First-principles data

1. rhombohedral Cu<sub>6</sub>MgS<sub>6</sub> in R-3m, No. 166: DFT (r2SCAN) ρλ product along the least favorable axis 137 ×10⁻¹⁶ Ω m²
2. VMo7 in R-3m: DFT (r2SCAN) ρλ product along the least favorable axis 8.42 ×10⁻¹⁶ Ω m²
3. FeCoGaAl in Pmmm: DFT (r2SCAN) ρλ product along the least favorable axis 16.0 ×10⁻¹⁶ Ω m², current spin polarization 5 %
4. triclinic Bi<sub>2</sub>FePd<sub>3</sub>O<sub>8</sub> in P-1, No. 2: r2SCAN+U ρλ product along the least favorable axis 164 ×10⁻¹⁶ Ω m², current spin polarization -13 %
5. tetragonal Mg<sub>2</sub>Pt<sub>4</sub>CuSi<sub>3</sub> in P-4m2, No. 115: DFT (r2SCAN) ρλ product along the least favorable axis 31.3 ×10⁻¹⁶ Ω m²
6. Ti5Ru in P63/mmc: DFT (r2SCAN) ρλ product along the least favorable axis 21.1 ×10⁻¹⁶ Ω m², current spin polarization -14 %
7. monoclinic In<sub>2</sub>TiTa<sub>2</sub>S<sub>6</sub> in C2/m, No. 12: DFT (r2SCAN) ρλ product along the least favorable axis 61.0 ×10⁻¹⁶ Ω m²
8. hexagonal CaRh<sub>3</sub>Ga<sub>2</sub> in P6/mmm, No. 191: DFT (r2SCAN) ρλ product along the least favorable axis 23.1 ×10⁻¹⁶ Ω m²
9. tetragonal FeCu<sub>5</sub>Al<sub>2</sub> in P4/mmm, No. 123: DFT (r2SCAN) ρλ product along the least favorable axis 13.5 ×10⁻¹⁶ Ω m², current spin polarization 63 %
10. tetragonal Co<sub>4</sub>PtIn<sub>5</sub> in P4/mmm, No. 123: DFT (r2SCAN) ρλ product along the least favorable axis 33.8 ×10⁻¹⁶ Ω m²
11. AcAgHg in P-6m2: DFT (r2SCAN) ρλ product along the least favorable axis 22.6 ×10⁻¹⁶ Ω m²
12. orthorhombic Tb<sub>11</sub>Ni<sub>4</sub>In<sub>9</sub> in Cmmm, No. 65: DFT (r2SCAN) ρλ product along the least favorable axis 57.7 ×10⁻¹⁶ Ω m²